Computed values

crystal  system  theory  remark  result
unsupported (101) thin film of I41/amd anatase TiO₂ with a thickness of 6 metal-atom layers  (2×1) surface supercell, unpassivated, 1 Al_Ti + 1 F_O per 39 Å², dopants in the top cation layer  r²SCAN+rVV10  not checked against measurements  mean change on doping in the bond vectors of cation layer 1 (counted from the face near the dopants) 0.12 Å; mean change on doping in the bond vectors of cation layer 2 (counted from the face near the dopants) 0.06 Å; mean change on doping in the bond vectors of cation layer 3 (counted from the face near the dopants) 0.02 Å; mean change on doping in the bond vectors of cation layer 4 (counted from the face near the dopants) 0.01 Å; mean change on doping in the bond vectors of cation layer 5 (counted from the face near the dopants) 0.01 Å; mean change on doping in the bond vectors of cation layer 6 (counted from the face near the dopants) 0.00 Å
vacuum-separated ZrO₂ (101) slab containing 6 cation planes and constructed from the tetragonal structure (space group P42/nmc)  orientation referred to a 3.6 × 3.6 × 5.2 Å cell, 1×2 in-plane repeat, clean slab, 2 La replacing Zr and 1 O vacancy per 91 Å² lateral cell, dopants at the surface cation layer  r²SCAN+rVV10  not checked against measurements  mean change on doping in the bond vectors of cation layer 1 (counted from the face near the dopants) 0.45 Å; mean change on doping in the bond vectors of cation layer 2 (counted from the face near the dopants) 0.23 Å; mean change on doping in the bond vectors of cation layer 3 (counted from the face near the dopants) 0.09 Å; mean change on doping in the bond vectors of cation layer 4 (counted from the face near the dopants) 0.04 Å; mean change on doping in the bond vectors of cation layer 5 (counted from the face near the dopants) 0.03 Å; mean change on doping in the bond vectors of cation layer 6 (counted from the face near the dopants) 0.04 Å
vacuum-separated ZrO₂ (001) slab containing 6 cation planes and constructed from the non-centrosymmetric orthorhombic structure (space group Pca2_1)  1 Si_Zr per 1×2 surface cell (53 Å²) in cation layer 1 from the P+ surface, 2 × (OH⁻ on P+, H⁺ on P−) adsorbed per cell, polar axis ∥ [001]  r²SCAN+rVV10  not checked against measurements  mean change on doping in the bond vectors of cation layer 1 (counted from the polarization's positive face) 0.24 Å; mean change on doping in the bond vectors of cation layer 2 (counted from the polarization's positive face) 0.12 Å; mean change on doping in the bond vectors of cation layer 3 (counted from the polarization's positive face) 0.03 Å; mean change on doping in the bond vectors of cation layer 4 (counted from the polarization's positive face) 0.01 Å; mean change on doping in the bond vectors of cation layer 5 (counted from the polarization's positive face) 0.01 Å; mean change on doping in the bond vectors of cation layer 6 (counted from the polarization's positive face) 0.00 Å
free-standing (-111) slab of monoclinic (P21/c) HfO₂ with 6 cation layers  clean surfaces, 2 Al substituting for Hf and 1 O vacancy per 44 Å² cell, dopants in the subsurface (second) cation layer  r²SCAN+rVV10  not checked against measurements; includes a move of the O vacancy to the surface  mean change on doping in the bond vectors of cation layer 1 (counted from the face near the dopants) 0.92 Å; mean change on doping in the bond vectors of cation layer 2 (counted from the face near the dopants) 0.59 Å; mean change on doping in the bond vectors of cation layer 3 (counted from the face near the dopants) 0.22 Å; mean change on doping in the bond vectors of cation layer 4 (counted from the face near the dopants) 0.11 Å; mean change on doping in the bond vectors of cation layer 5 (counted from the face near the dopants) 0.06 Å; mean change on doping in the bond vectors of cation layer 6 (counted from the face near the dopants) 0.04 Å
a free-standing (101) film of 6 cation layers cut from tetragonal (P42/nmc) Hf0.5Zr0.5O2  indexed on a 3.6 × 3.6 × 5.2 Å cell, Hf and Zr in alternate planes, bare, doped with 2 Gd for Hf and 1 O vacancy per 45 Å² cell, dopants in the outermost cation layer  r²SCAN+rVV10  not checked against measurements; the doped film is only metastable  mean change on doping in the bond vectors of cation layer 1 (counted from the face near the dopants) 0.41 Å; mean change on doping in the bond vectors of cation layer 2 (counted from the face near the dopants) 0.43 Å; mean change on doping in the bond vectors of cation layer 3 (counted from the face near the dopants) 0.10 Å; mean change on doping in the bond vectors of cation layer 4 (counted from the face near the dopants) 0.03 Å; mean change on doping in the bond vectors of cation layer 5 (counted from the face near the dopants) 0.01 Å; mean change on doping in the bond vectors of cation layer 6 (counted from the face near the dopants) 0.01 Å
vacuum-separated Hf₀.₅Zr₀.₅O₂ (111) slab containing 6 cation planes and constructed from the non-centrosymmetric orthorhombic structure (space group Pca2_1)  polar axis c, Hf and Zr in alternate planes, with 1 × (OH⁻ added on the positive face and H⁺ added on the negative face), doped with 2 La for Hf and 1 O vacancy per 45 Å² cell, dopants in the outermost cation layer at the polarization's positive face  r²SCAN+rVV10  not checked against measurements  mean change on doping in the bond vectors of cation layer 1 (counted from the polarization's positive face) 0.52 Å; mean change on doping in the bond vectors of cation layer 2 (counted from the polarization's positive face) 0.12 Å; mean change on doping in the bond vectors of cation layer 3 (counted from the polarization's positive face) 0.03 Å; mean change on doping in the bond vectors of cation layer 4 (counted from the polarization's positive face) 0.01 Å; mean change on doping in the bond vectors of cation layer 5 (counted from the polarization's positive face) 0.00 Å; mean change on doping in the bond vectors of cation layer 6 (counted from the polarization's positive face) 0.00 Å
a free-standing (001) film of 6 cation layers cut from monoclinic (P21/c) ZrO2  2×1 cell, bare, doped with 1 Ca for Zr and 1 O vacancy per 54 Å² cell, dopants in the middle layers  r²SCAN+rVV10  not checked against measurements; the doped film is only metastable  mean change on doping in the bond vectors of cation layer 1 (counted from the surface, mean of both faces) 0.15 Å; mean change on doping in the bond vectors of cation layer 2 (counted from the surface, mean of both faces) 0.28 Å; mean change on doping in the bond vectors of cation layer 3 (counted from the surface, mean of both faces) 0.45 Å
a free-standing (-111) film of 6 cation layers cut from monoclinic (P21/c) HfO2  bare, doped with 1 Y for Hf and 1 interstitial H per 44 Å² cell, dopants in the second cation layer  r²SCAN+rVV10  not checked against measurements  mean change on doping in the bond vectors of cation layer 1 (counted from the face near the dopants) 0.05 Å; mean change on doping in the bond vectors of cation layer 2 (counted from the face near the dopants) 0.13 Å; mean change on doping in the bond vectors of cation layer 3 (counted from the face near the dopants) 0.08 Å; mean change on doping in the bond vectors of cation layer 4 (counted from the face near the dopants) 0.03 Å; mean change on doping in the bond vectors of cation layer 5 (counted from the face near the dopants) 0.01 Å; mean change on doping in the bond vectors of cation layer 6 (counted from the face near the dopants) 0.00 Å
vacuum-separated HfO₂ (001) slab containing 6 cation planes and constructed from the non-centrosymmetric orthorhombic structure (space group Pca2_1)  c as the polar axis, (1×2) cell, adsorbates: 2 OH⁻ (positive face) and 2 H⁺ (negative face), defects per 52 Å² cell: 2 Lu_Hf and 1 V_O, dopant site: outermost cation layer at the negative polar face  r²SCAN+rVV10  not checked against measurements  mean change on doping in the bond vectors of cation layer 1 (counted from the polarization's positive face) 0.00 Å; mean change on doping in the bond vectors of cation layer 2 (counted from the polarization's positive face) 0.01 Å; mean change on doping in the bond vectors of cation layer 3 (counted from the polarization's positive face) 0.02 Å; mean change on doping in the bond vectors of cation layer 4 (counted from the polarization's positive face) 0.06 Å; mean change on doping in the bond vectors of cation layer 5 (counted from the polarization's positive face) 0.24 Å; mean change on doping in the bond vectors of cation layer 6 (counted from the polarization's positive face) 0.79 Å
a free-standing (101) film of 6 cation layers cut from tetragonal (P42/nmc) ZrO2  indexed on a 3.6 × 3.6 × 5.2 Å cell, bare, doped with 1 Ti for Zr per 45 Å² cell, dopants in the outermost cation layer  r²SCAN+rVV10  not checked against measurements  mean change on doping in the bond vectors of cation layer 1 (counted from the face near the dopants) 0.40 Å; mean change on doping in the bond vectors of cation layer 2 (counted from the face near the dopants) 0.17 Å; mean change on doping in the bond vectors of cation layer 3 (counted from the face near the dopants) 0.05 Å; mean change on doping in the bond vectors of cation layer 4 (counted from the face near the dopants) 0.01 Å; mean change on doping in the bond vectors of cation layer 5 (counted from the face near the dopants) 0.01 Å; mean change on doping in the bond vectors of cation layer 6 (counted from the face near the dopants) 0.01 Å
free-standing (001) slab of monoclinic (P21/c) ZrO₂ with 6 cation layers  p(2×1), clean surfaces, 2 In on Zr sites plus 1 O vacancy per 54 Å², dopants one cation layer below the surface  r²SCAN+rVV10  not checked against measurements  mean change on doping in the bond vectors of cation layer 1 (counted from the face near the dopants) 0.44 Å; mean change on doping in the bond vectors of cation layer 2 (counted from the face near the dopants) 0.37 Å; mean change on doping in the bond vectors of cation layer 3 (counted from the face near the dopants) 0.08 Å; mean change on doping in the bond vectors of cation layer 4 (counted from the face near the dopants) 0.03 Å; mean change on doping in the bond vectors of cation layer 5 (counted from the face near the dopants) 0.02 Å; mean change on doping in the bond vectors of cation layer 6 (counted from the face near the dopants) 0.01 Å
isolated MgO(100) slab of 7 cation planes built from the B1 (Fm-3m) phase  unpassivated slab, 3×3 in-plane supercell, 1 Zn in place of Mg per 79 Å², dopants in the outermost cation plane  r²SCAN+rVV10  not checked against measurements  mean change on doping in the bond vectors of cation layer 1 (counted from the face near the dopants) 0.01 Å; mean change on doping in the bond vectors of cation layer 2 (counted from the face near the dopants) 0.01 Å; mean change on doping in the bond vectors of cation layer 3 (counted from the face near the dopants) 0.00 Å; mean change on doping in the bond vectors of cation layer 4 (counted from the face near the dopants) 0.00 Å; mean change on doping in the bond vectors of cation layer 5 (counted from the face near the dopants) 0.00 Å; mean change on doping in the bond vectors of cation layer 6 (counted from the face near the dopants) 0.00 Å
free-standing (-111) slab of monoclinic (P21/c) ZrO₂ with 6 cation layers  clean surfaces, 1 substitutional Hf for Zr in a 44 Å² lateral cell, dopants in the outermost cation layer  r²SCAN+rVV10  not checked against measurements  mean change on doping in the bond vectors of cation layer 1 (counted from the face near the dopants) 0.02 Å; mean change on doping in the bond vectors of cation layer 2 (counted from the face near the dopants) 0.01 Å; mean change on doping in the bond vectors of cation layer 3 (counted from the face near the dopants) 0.00 Å; mean change on doping in the bond vectors of cation layer 4 (counted from the face near the dopants) 0.00 Å; mean change on doping in the bond vectors of cation layer 5 (counted from the face near the dopants) 0.00 Å; mean change on doping in the bond vectors of cation layer 6 (counted from the face near the dopants) 0.00 Å
vacuum-separated Hf₀.₅Zr₀.₅O₂ (101) slab containing 6 cation planes and constructed from the tetragonal structure (space group P42/nmc)  indexed on a 3.6 × 3.6 × 5.2 Å cell, Hf and Zr in alternate planes, bare, doped with 1 Si for Hf per 45 Å² cell, dopants in the outermost cation layer  r²SCAN+rVV10  not checked against measurements; the doped film is only metastable  mean change on doping in the bond vectors of cation layer 1 (counted from the face near the dopants) 0.79 Å; mean change on doping in the bond vectors of cation layer 2 (counted from the face near the dopants) 0.33 Å; mean change on doping in the bond vectors of cation layer 3 (counted from the face near the dopants) 0.14 Å; mean change on doping in the bond vectors of cation layer 4 (counted from the face near the dopants) 0.04 Å; mean change on doping in the bond vectors of cation layer 5 (counted from the face near the dopants) 0.02 Å; mean change on doping in the bond vectors of cation layer 6 (counted from the face near the dopants) 0.03 Å
a free-standing (001) film of 6 cation layers cut from monoclinic (P21/c) ZrO2  2×1 cell, bare, doped with 1 Nb for Zr and 1 N for O per 54 Å² cell, dopants in the outermost cation layer  r²SCAN+rVV10  not checked against measurements  mean change on doping in the bond vectors of cation layer 1 (counted from the face near the dopants) 0.09 Å; mean change on doping in the bond vectors of cation layer 2 (counted from the face near the dopants) 0.06 Å; mean change on doping in the bond vectors of cation layer 3 (counted from the face near the dopants) 0.02 Å; mean change on doping in the bond vectors of cation layer 4 (counted from the face near the dopants) 0.00 Å; mean change on doping in the bond vectors of cation layer 5 (counted from the face near the dopants) 0.00 Å; mean change on doping in the bond vectors of cation layer 6 (counted from the face near the dopants) 0.00 Å
vacuum-separated HfO₂ (101) slab containing 6 cation planes and constructed from the tetragonal structure (space group P42/nmc)  Miller indices based on a 3.6 × 3.6 × 5.2 Å unit cell, unpassivated, 2 Gd_Hf + 1 V_O per 45 Å² cell, Gd in the surface cation layer  r²SCAN+rVV10  not checked against measurements; the doped film is only metastable  mean change on doping in the bond vectors of cation layer 1 (counted from the face near the dopants) 0.41 Å; mean change on doping in the bond vectors of cation layer 2 (counted from the face near the dopants) 0.43 Å; mean change on doping in the bond vectors of cation layer 3 (counted from the face near the dopants) 0.11 Å; mean change on doping in the bond vectors of cation layer 4 (counted from the face near the dopants) 0.04 Å; mean change on doping in the bond vectors of cation layer 5 (counted from the face near the dopants) 0.01 Å; mean change on doping in the bond vectors of cation layer 6 (counted from the face near the dopants) 0.01 Å